Computed values

* Cl_O in amorphous In-Ga-Zn-O (In:Ga:Zn = 4:1:1), site-averaged: HISS (remark: a learned potential made the glass; not checked against measurements; a lower hop is often missed; one hop doesn't show how mobile it is; the sites that gave a value needn't be typical) lowest single-hop migration barrier of Cl, charge +1 1.02 eV
* low-density amorphous InGaZnO4 (mass density 4.75 g/cm³) containing an Cl_i defect, site-averaged: HSE06 (relaxed in HSE06) (remark: a learned potential made the glass; not checked against measurements; a lower hop is often missed; one hop doesn't show how mobile it is) lowest single-hop migration barrier of Cl, charge -1 0.82 eV
* hydrogen interstitial (H_i) in amorphous In-Al oxide with In:Al = 2:1, site-averaged: HISS (remark: a learned potential made the glass; not checked against measurements; in r2SCAN it would probably ionise first at some sites) lowest barrier for a single H hop between metal atoms, charge state -1 0.92 eV
* a-In2O3:Cl_i, site-averaged: HISS (remark: a learned potential made the glass; not checked against measurements; a lower hop is often missed; one hop doesn't show how mobile it is) lowest single-hop migration barrier of Cl, charge -1 1.86 eV
* interstitial N2 in an amorphous In–Ga–Zn oxide with atomic ratio In:Ga:Zn = 4:2:3, mean of void-adjacent sites: HSE06 (relaxed in HSE06) (remark: a learned potential made the glass; not checked against measurements; a lower hop is often missed; one hop doesn't show how mobile it is) smallest site-to-site hopping barrier of N2 (one hop, charge 0) 1.92 eV
* H interstitial in amorphous In-Ga-Mg-O (In:Ga:Mg = 1:1:1), site-averaged: DD-PBE0 (remark: a learned potential made the glass; not checked against measurements; only 9 of 18 sites gave a value; a larger cell would probably lower r2SCAN's barrier at some sites) lowest single-hop barrier from metal-bound H to hydroxyl, charge state -1 1.21 eV
* O vacancy in amorphous Sn–Zn–O with a cation ratio Sn:Zn of 1:2, site-averaged: DD-PBE0 (remark: a learned potential made the glass; not checked against measurements) lowest single-step vacancy migration energy, charge state +2 0.52 eV